Simulation summary

Zr6Ti12O (0001) [R-3m, rhombohedral], 9.6 Å film / HSE06 / electronic DOS in a window of about ±0.2 eV centered on the Fermi energy 1.116 states/eV per atom
Mg3Y3PtPd2 (10-10) [P-62m, hexagonal], 12.6 Å film / HSE06 / electronic DOS in a window of about ±0.2 eV centered on the Fermi energy 0.673 states/eV per atom
Mn6Co5Pt (001) [Immm, orthorhombic], 18.2 Å film / PBEsol / electronic DOS in a window of about ±0.2 eV centered on the Fermi energy 0.951 states/eV per atom / spin polarization around the Fermi energy 53.17 % / maximum local spin moment 3.438 μB
Nb3W3Mo2 [Immm, orthorhombic] / r2SCAN / electronic DOS in a window of about ±0.2 eV centered on the Fermi energy 0.461 states/eV per atom
Ag4SbSe4 (110) [C2/m, monoclinic], 11.0 Å film / rMS-RPBEl / electronic DOS in a window of about ±0.2 eV centered on the Fermi energy 0.293 states/eV per atom
Zr4Cu3 (101) [I4/mmm, tetragonal], 12.7 Å film / LDA / electronic DOS in a window of about ±0.2 eV centered on the Fermi energy 0.860 states/eV per atom
RuPt4Pd (110) [P4/mmm, tetragonal], 5.8 Å film / HSE06 / electronic DOS in a window of about ±0.2 eV centered on the Fermi energy 0.837 states/eV per atom
La5NS4 [I4/mmm], (100) surface, 8.1 Å film / r2SCAN (remark: doubtful) / electronic DOS in a window of about ±0.2 eV centered on the Fermi energy 0.478 states/eV per atom
V2Mo5 (001) [C2/m, monoclinic], 6.8 Å film / HSE06 / electronic DOS in a window of about ±0.2 eV centered on the Fermi energy 0.709 states/eV per atom
MgIr2Sn2, (10-10)-cut slab, about 12 Å thick (on the ordered crystal's own axes), with Pt for the outermost Ir / optB88-vdW / electronic DOS in a window of about ±0.2 eV centered on the Fermi energy 0.410 states/eV per atom
MgYAl4 (100) [Immm, orthorhombic], 6.7 Å film / MS-B86bl (remark: doubtful) / electronic DOS in a window of about ±0.2 eV centered on the Fermi energy 0.446 states/eV per atom
Pu2Ni2In (100) [P4/mbm, tetragonal], 14.2 Å film / v2-sregTM (remark: not the ground state) / electronic DOS in a window of about ±0.2 eV centered on the Fermi energy 1.758 states/eV per atom / spin polarization around the Fermi energy 70.41 % / maximum local spin moment 5.314 μB
Zr2Al3 [Fdd2] / r2SCAN+rVV10 / electronic DOS in a window of about ±0.2 eV centered on the Fermi energy 0.519 states/eV per atom
IrIn [C2/m] / MS-PBEl / electronic DOS in a window of about ±0.2 eV centered on the Fermi energy 0.625 states/eV per atom
Sc2Hf2Zr (10-11) [R-3m, rhombohedral], 8.2 Å film / PBEsol / electronic DOS in a window of about ±0.2 eV centered on the Fermi energy 1.415 states/eV per atom
UHg2 [P6/mmm, hexagonal] / LDA / electronic DOS in a window of about ±0.2 eV centered on the Fermi energy 1.757 states/eV per atom / average Fermi velocity 1.766 10⁵ m/s / spin polarization around the Fermi energy 62.57 % / maximum local spin moment 2.506 μB
TiW2Mn (100) [P4/nmm, tetragonal], 4.3 Å film / r2SCAN (remark: doubtful) / electronic DOS in a window of about ±0.2 eV centered on the Fermi energy 1.004 states/eV per atom / spin polarization around the Fermi energy -30.04 % / maximum local spin moment 3.376 μB
LaPd2Ga2 [P4/nmm] / r2SCAN / electronic DOS in a window of about ±0.2 eV centered on the Fermi energy 0.669 states/eV per atom
ZrTi2C3 [I4/mmm] / HSEsol / electronic DOS in a window of about ±0.2 eV centered on the Fermi energy 0.099 states/eV per atom
Ni5AlSe2 [I4/mmm, tetragonal] / HSE06+D3(BJ) / electronic DOS in a window of about ±0.2 eV centered on the Fermi energy 0.318 states/eV per atom
ScPtAgIn, (110)-cut slab, about 12 Å thick / r2SCAN (remark: doubtful) / electronic DOS in a window of about ±0.2 eV centered on the Fermi energy 0.464 states/eV per atom
Ag4Al3 (010) [Cm, monoclinic], 7.4 Å film / PBEsol / electronic DOS in a window of about ±0.2 eV centered on the Fermi energy 0.332 states/eV per atom
ZrPd6Au2 [C2/m], (100) surface, 4.2 Å film / BLYP / electronic DOS in a window of about ±0.2 eV centered on the Fermi energy 1.016 states/eV per atom
MgTi2Ga2 (100) [P4/mbm, tetragonal], 10.4 Å film / EV93 / electronic DOS in a window of about ±0.2 eV centered on the Fermi energy 0.889 states/eV per atom